First-principles data

We ran RPBE//rev-vdW-DF2 on *Ti(CH3)F3 → *TiF3 + *CH3 on the Al-terminated (110) facet of Al3Ti and found that its activation barrier from the adsorbed reactant is 0.83 eV. We ran rev-vdW-DF2 on the bond scission of adsorbed NH2 that gives NH* and H* on ruthenium (10-15) (remark: this method missed its lab check) and found that its activation barrier from the adsorbed reactant is 1.15 eV.